We ran ωB97M-V/SMD//B3LYP-D4 on the breaking of the Si-Ge bond in a cluster model of SiGe, SiH(GeH3)2-GeH3, on reaction with OH⁻ in the aqueous phase (associative attack at 1 molar etchant, with 3 more water molecules included explicitly) (remark: this method missed its lab check; no saddle was found, so a constrained structure stands in for it) and found that its electronic energy of the second transition state relative to the separated reactants (Si-Ge breaks) is -19.6 kJ/mol.
We ran ωB97M-V/SMD//B3LYP-D4 on Ge-H oxidation of GeH(GeH3)F-H (Ge cluster model) by CH3COOOH(aq) (3 extra explicit H2O, [etchant] = 1 M, multistep oxidation pathway) (remark: this method missed its lab check; probably too high, as this functional overestimates saddles with a long O-O bond) and found that its electronic energy of the second transition state relative to the separated reactants (Ge-O forms, H-O forms, Ge-H breaks and O-O breaks) is 84.7 kJ/mol.
We ran ωB97M-V/SMD//B3LYP-D4 on the reaction Si(SiH3)2(OH)-SiH3 + HF2⁻ (Si-Si cleavage, aqueous, Si cluster model) (associative attack at 1 molar etchant, with 3 more water molecules included explicitly) (remark: this method missed its lab check; no saddle was found, so a constrained structure stands in for it) and found that its electronic energy of the second transition state relative to the separated reactants (Si-Si breaks) is 14.6 kJ/mol.
We ran ωB97M-V/SMD//B3LYP-D4 on Si-Si cleavage by F⁻(aq) in SiGe modeled as the SiH2(OH)-Si(SiH3)2GeH3 cluster (associative attack at 1 molar etchant, with 3 more water molecules included explicitly) (remark: this method missed its lab check; the vibrations don't confirm a saddle) and found that its electronic energy of the second transition state relative to the separated reactants (Si-Si breaks) is -54.1 kJ/mol.
When the cleavage of the Si–Ge bond by aqueous F⁻ in the SiH(GeH3)(SiH3)-GeH3 cluster model of SiGe (associative attack at 1 molar etchant, with 3 more water molecules included explicitly) is calculated with ωB97M-V/SMD//B3LYP-D4 (remark: this method missed its lab check; no saddle was found, so a constrained structure stands in for it), the electronic energy of the second transition state relative to the separated reactants (Si-Ge breaks) is 20.4 kJ/mol.
We ran ωB97M-V/SMD//B3LYP-D4 on water-induced In–Sb bond scission in aqueous In(OH)2(H2O)-SbH2 (a molecular model of InSb) (hydrolysis in pure water, 3 additional explicit water molecules) (remark: this method missed its lab check; no saddle was found, so a constrained structure stands in for it; includes the metal's uptake of water; the metal may hold too few waters) and found that its electronic energy of the second transition state relative to the separated reactants (In-Sb breaks) is 29.4 kJ/mol.
When the aqueous cleavage of the Si-Si bond of SiF-Si at a corner of a ten-atom cage cut from silicon and capped with H, as on a (111) face (a cluster model of silicon) by F⁻ (associative attack at 1 molar etchant, with 3 more water molecules included explicitly) is calculated with ωB97M-V/SMD//B3LYP-D4 (remark: this method missed its lab check; no saddle was found, so a constrained structure stands in for it), the electronic energy of the second transition state relative to the separated reactants (Si-Si breaks) is 1.9 kJ/mol and the electronic energy of the third transition state relative to the separated reactants (Si-O forms) is 10.9 kJ/mol.
We ran ωB97M-V/SMD//B3LYP-D4 on HO2⁻ oxidation of the germanium–hydrogen bond of GeH(GeH3)F-H, a cluster representing germanium, in aqueous medium (3 extra explicit H2O, [etchant] = 1 M, multistep oxidation pathway) (remark: this method missed its lab check; probably too high, as this functional overestimates saddles with a long O-O bond) and found that its electronic energy of the second transition state relative to the separated reactants (H-O forms, Ge-H breaks and O-O breaks) is 51.8 kJ/mol.
We ran ωB97M-V/SMD//B3LYP-D4 on Si-H oxidation of Si(OH)F2-H by HO2⁻(aq) (3 extra explicit H2O, [etchant] = 1 M, multistep oxidation pathway) (remark: this method missed its lab check; probably too high, as this functional overestimates saddles with a long O-O bond) and found that its electronic energy of the second transition state relative to the separated reactants (H-O forms, Si-H breaks, O-O breaks and H transfer) is -23.6 kJ/mol.
When the aqueous oxidation of the Si-H bond of Si(SiH3)2(OH)-H (a cluster model of silicon) by H2O2 (3 further explicit waters, etchant at 1 mol/L, multistep oxidation) is calculated with ωB97M-V/SMD//B3LYP-D4 (remark: this method missed its lab check; probably too high, as this functional overestimates saddles with a long O-O bond), the electronic energy of the second transition state relative to the separated reactants (H-O forms, Si-H breaks, O-O breaks and 2 H transfers) is 75.7 kJ/mol.
When the aqueous cleavage of the Si-O bond of SiF3-OSO2OH (a cluster model of SiO2 in sulfuric acid) by HF (associative attack at 1 molar etchant, with 3 more water molecules included explicitly) is calculated with ωB97M-V/SMD//B3LYP-D4 (remark: this method missed its lab check; no saddle was found, so a constrained structure stands in for it), the electronic energy of the second transition state relative to the separated reactants (Si-O breaks and H transfer) is -106.3 kJ/mol.
When the breaking of the Ge-Si bond in a cluster model of SiGe, GeH(SiH3)F-SiH3, on reaction with OH⁻ in the aqueous phase (associative attack at 1 molar etchant, with 3 more water molecules included explicitly) is calculated with ωB97M-V/SMD//B3LYP-D4 (remark: this method missed its lab check; no saddle was found, so a constrained structure stands in for it), the electronic energy of the second transition state relative to the separated reactants (Ge-O forms and Ge-Si breaks) is 76.3 kJ/mol.
When the aqueous cleavage of the B-O bond of [B(OH)F2-OSiH3]⁻ (a cluster model of borosilicate glass) by HF with H3O⁺ (3 further explicit waters, etchant at 1 mol/L, its parts already together, dissociative path) is calculated with ωB97M-V/SMD//B3LYP-D4 (remark: this method missed its lab check; no saddle was found, so a constrained structure stands in for it), the electronic energy of the second transition state relative to the separated reactants (B-F forms and H transfer) is -18.5 kJ/mol.
When the splitting of the Si–Cl bond in Si(SiH3)3–Cl (a cluster mimicking Si after halogen-based etching) on reaction with HF under aqueous conditions (associative attack at 1 molar etchant, with 3 more water molecules included explicitly) is calculated with ωB97M-V/SMD//B3LYP-D4 (remark: this method missed its lab check; no saddle was found, so a constrained structure stands in for it), the electronic energy of the second transition state relative to the separated reactants (Si-Cl breaks) is 8.3 kJ/mol.
We ran ωB97M-V/SMD//B3LYP-D4 on the aqueous oxidation of the Si-H bond of Si(OSiH3)(SiH3)2-H (a cluster model of silicon's native oxide) by HO2⁻ (3 extra explicit H2O, [etchant] = 1 M, multistep oxidation pathway) (remark: this method missed its lab check; probably too high, as this functional overestimates saddles with a long O-O bond) and found that its electronic energy of the second transition state relative to the separated reactants (H-O forms, Si-H breaks and O-O breaks) is -9.1 kJ/mol.
We ran ωB97M-V/SMD//B3LYP-D4 on the aqueous cleavage of the Si-Ge bond of Si(OSiH3)(GeH3)2-GeH3 (a cluster model of SiGe under its native oxide) by F⁻ (associative attack at 1 molar etchant, with 3 more water molecules included explicitly) (remark: this method missed its lab check; no saddle was found, so a constrained structure stands in for it) and found that its electronic energy of the second transition state relative to the separated reactants (Si-Ge breaks) is -19.2 kJ/mol.